DFT results

a-HfO$_{2}$ with an OH site density of 6.7 sites/nm², H2 adsorbed on a full inhibitor layer of butylphosphonic acid (bound by BuPO3H2 + OH* → PC4H10O3* + H2O; 3.3 per nm²), cell footprint 1.19 nm² by optB88-vdW//r2SCAN+rVV10 (remark: r2SCAN+rVV10 missed its lab check on layers' densities and losses; one patch of a glass that a learned potential made) → adsorption energy for molecular (undissociated) adsorption, negative if favorable -0.03 eV
clean Mo(110) surface, bis(ethylcyclopentadienyl)ruthenium adsorbed on a full inhibitor layer of trimethoxy(propyl)silane (bound by Si(nPr)(OMe)3 → SiC5H13O2* + CH2O* + ½ H2; 2.0 per nm²), cell footprint 1.54 nm² by optB88-vdW//r2SCAN+rVV10 (remark: not checked against measurements) → adsorption energy for molecular (undissociated) adsorption, negative if favorable -0.98 eV
amorphous Si3N4 with 4.3 NH2 and 4.3 NH per nm², MoO2Br2 adsorbed on a full inhibitor layer of acetic acid (bound by AcOH + NH2* → C2H3O2* + NH3; 4.3 per nm²), 1.16 nm² cell by optB88-vdW//r2SCAN+rVV10 (remark: not checked against measurements; one patch of a glass that a learned potential made; the slab has a lower form) → adsorption energy for molecular (undissociated) adsorption, negative if favorable -1.01 eV
clean Ru(0001) surface, tricarbonyl(cycloheptatriene)molybdenum adsorbed, cell footprint 1.01 nm² by optB88-vdW//r2SCAN+rVV10 (remark: not checked against measurements; the adsorbed molecule has a nearly broken bond) → adsorption energy for molecular (undissociated) adsorption, negative if favorable -4.13 eV
amorphous SiO2 with 4.1 OH per nm², tricarbonyl(1,3-cyclohexadiene)ruthenium adsorbed on a full inhibitor layer of bis(dimethylamino)dimethylsilane (bound by SiMe2(NMe2)2 + H* → SiC4H12N* + C2H7N; 2.1 per nm²), 1.45 nm² cell by ωB97M-V//r2SCAN+rVV10 (remark: not checked against measurements; one patch of a glass that a learned potential made; the slab has a lower form) → adsorption energy for molecular (undissociated) adsorption, negative if favorable -0.81 eV
bare W(110), (dimethylamino)dimethyl(3,3,3-trifluoropropyl)silane adsorbed, 1.13 nm² cell by optB88-vdW//r2SCAN+rVV10 (remark: not checked against measurements) → adsorption energy for molecular (undissociated) adsorption, negative if favorable -1.30 eV
clean Cu(111) surface, tetrakis(tert-butoxo)hafnium adsorbed on a full inhibitor layer of butanethiol (bound by BuSH → C4H9S* + ½ H2; 6.1 per nm²), cell footprint 1.48 nm² by rev-vdW-DF2//r2SCAN+rVV10 (remark: not checked against measurements) → adsorption energy for molecular (undissociated) adsorption, negative if favorable -0.51 eV
a-Al$_{2}$O$_{3}$ with an OH site density of 7.2 sites/nm², bis(ethylcyclopentadienyl)ruthenium adsorbed on a full inhibitor layer of ethanol (bound by EtOH + OH* → C2H5O* + H2O; 5.4 per nm²), less one molecule per cell,, cell footprint 1.11 nm² by optB88-vdW//r2SCAN+rVV10 (remark: not checked against measurements; one patch of a glass that a learned potential made; the slab has a lower form) → adsorption energy for molecular (undissociated) adsorption, negative if favorable -1.14 eV
TiN(111), with a full layer of O in the places of the next N, and H on one O in three, acetic acid adsorbed, 0.93 nm² cell by rev-vdW-DF2//r2SCAN+rVV10 (remark: not checked against measurements) → adsorption energy for molecular (undissociated) adsorption, negative if favorable -0.89 eV